Simulation summary

HfIrNi (Cmcm); OFR2; density of states within about 0.2 eV of the Fermi energy: 0.695 states/eV per atom
CaIrGa6 (P4/mmm); DFT-LDA; density of states within about 0.2 eV of the Fermi energy: 0.343 states/eV per atom